We ran DFT (PBEsol) on GaCoRhNb [I-4m2, #119] and found that its E_form is -0.47 eV atom⁻¹.
We ran MACE-MPA-0 (machine-learned potential) on the (11-20) surface of TiNb3C3 [R3m] (4.6 Å film) and found that its E_surf is 2.74 J/m2.
When strontium replacing tantalum (Sr_Ta) (site 1 of 2) in 6R-tantalum diselenide [R3m, #160] (site fraction 1/8) is calculated with DFT (r2SCAN) (remark: doubtful: it includes the strain energy of another functional's geometry), the ΔE_sub is 0.57 eV.
When the (11-20) surface of AlZnSbTe [R3m, #160] (t_film = 4.3 Å) is calculated with HSE12, the calculated minimum direct band gap is 2.900 eV.
We ran DFT (PBEsol) on a neutral missing yttrium atom (v_Y) in AlCuPtY3Mg3 [P3, #143] (supercell of 27 atoms) and found that its electronic DOS in a window of about ±0.4 eV centered on the Fermi energy is 0.726 states/eV per atom.
When Ga4AuAgCu2O8 [C2/m, #12] is calculated with DFT (PBEsol) (remark: doubtful), the orientationally averaged electronic relative permittivity ε_r,∞ is 6.728 and the mean long-wavelength refractive index is 2.594.
When the (100) surface of LaIr2GaGe [P4/nmm] (8.4 Å film) is calculated with DFT (r2SCAN), the E_surf is 1.44 J/m2.
When silver replacing palladium (Ag_Pd) (next to 2 In and 10 Pd) in InPd5 [R32, #155] (site fraction 1/20) is calculated with PET-OMAD-S (machine-learned potential), the ΔE_sub is 0.13 eV.
We ran r2SCAN+SOC on tungsten replacing scandium (W_Sc) (5-fold site) in Sc2Te [I4/mmm, #139] (site fraction 1/20) and found that its electronic DOS in a window of about ±0.4 eV centered on the Fermi energy is 0.873 states/eV per atom.
We ran DFT (PBEsol) on the (001) surface of Al2Pd5 [C2/c, #15] (t_film = 3.6 Å) (remark: doubtful) and found that its electronic DOS in a window of about ±0.2 eV centered on the Fermi energy is 0.386 states/eV per atom.
When ruthenium replacing tin (Ru_Sn) in rutile tin dioxide [P42/mnm, #136] (site fraction 1/8) is calculated with hybrid DFT (HSE06) (remark: doubtful: it includes the strain energy of another functional's geometry), the ΔE_sub is 2.06 eV.
When the (11-20) surface of GaBP2 [P3m1, #156] (t_film = 8.7 Å) is calculated with PET-OMat-S+D3(BJ) (machine-learned potential), the E_surf is 0.72 J/m2.
When the (100) surface of CoTi4 [I4/m, #87] (t_film = 10.5 Å) is calculated with hybrid DFT (HSE06), the calculated energy gap is 0.00 eV.
When a neutral Ta vacancy in Ta2Sn3Se10 [P-1] (30-atom cell, from the pure elements) is calculated with GAM (remark: doubtful: it includes the strain energy of another functional's geometry), the defect formation energy is 2.06 eV.
When NiLa3Si3 [Imm2, #44] is calculated with hybrid DFT (HSE06) (remark: doubtful: it includes the strain energy of another functional's geometry), the E_form is -0.80 eV atom⁻¹.
When LuYLi2F8 [I-4, #82] is calculated with DFT (LDA) (remark: doubtful: it includes the strain energy of another functional's geometry), the mixing enthalpy with respect to I41/a LiYF4 and I41/a LiLuF4 is 0.190 meV/atom.
We ran DD-RSH-CAM on Na substituting for Mg (5-fold site) in Mg3BN3 [P4/mmm] (1 in 24) (remark: doubtful: a hybrid seldom loses a moment, so this one has probably kept a false state from its start) and found that its calculated widest band gap in the vicinity of the Fermi level is 1.384 eV, its calculated highest occupied to lowest unoccupied eigenvalue gap is 0.000 eV, its total spin magnetic moment of the cell is 0.000 Bohr magnetons and its max. atomic spin moment m_s is 0.151 Bohr magnetons.
When W substituting for Sc in ScHfSb [P4/nmm] (1 in 8) is calculated with r2SCAN+SOC, the electronic DOS in a window of about ±0.4 eV centered on the Fermi energy is 0.729 states/eV per atom.
When the (110) surface of palladium silicide (Pd2Si) [Fm-3m, #225] (t_film = 12.0 Å) is calculated with vdW-DF3-opt2, the electronic DOS in a window of about ±0.2 eV centered on the Fermi energy is 0.343 states/eV per atom.
When Cr3V [P4/mmm, #123] is calculated with r2SCAN+rVV10, the electronic DOS in a window of about ±0.4 eV centered on the Fermi energy is 0.566 states/eV per atom.
We ran SOGGA11 on lithium replacing copper (Li_Cu) in Al7Cu [P4/mmm, #123] (site fraction 1/4) (remark: doubtful) and found that its electronic DOS in a window of about ±0.4 eV centered on the Fermi energy is 0.346 states/eV per atom.
We ran hybrid DFT (HSE06) on a neutral tellurium-on-germanium antisite (Te_Ge) (site 2 of 3) in Ge3Sb2Se2Te4 [Cm, #8] (supercell of 33 atoms) and found that its calculated highest occupied to lowest unoccupied eigenvalue gap is 0.000 eV.
We ran N12 on MgSr2S2I2 [I4/mmm, #139] and found that its orientationally averaged electronic relative permittivity ε_r,∞ is 4.700, its mean long-wavelength refractive index is 2.168 and its n_e − n_o is 0.028.
We ran hybrid DFT (HSE06) on CdYCsBr6 [P312, #149] and found that its E_form is -1.80 eV atom⁻¹.